amorphous SiO2 with 4.1 OH per nm², band of the Si-O stretch of OH bonded to Si (mixed with the bend of OH bonded to Si; motion of the slab's own bonds; the higher in wavenumber of 2 such; 2 modes per cell) at the reacting site after the step O-H* + Si(nPr)(OMe)3 → O-Si(OMe)3* + C3H8, 1.5 nm² cell by r2SCAN+rVV10 (remark: not checked against measurements; one small patch, and a learned potential made the glass; the product may have lower forms) → infrared intensity (per cell, field normal to the surface) 110 km/mol